| crystal | system | method | remark | outward kinetic energy left to the Cu once it has escaped (estimated after a recoil of 6.243 eV) [eV] | outward kinetic energy left to the Cu once it has escaped (estimated after a recoil of 6.683 eV) [eV] | outward kinetic energy left to the Cu once it has escaped (estimated after a recoil of 7.546 eV) [eV] |
|---|---|---|---|---|---|---|
| initially clean Cu(111) surface with O at a coverage of 1.5 × 10¹⁴ cm⁻² | recoil ejection of Cu from the surface, Cu pushed directly away from the surface along its normal, 9 Cu-Cu and 1 Cu-O bonds holding it, 1.09 Å beneath the uppermost atom, 0.66 nm² cell at 0 K | r2SCAN molecular dynamics | not checked against measurements | 0.14 | 0.87 | 2.00 |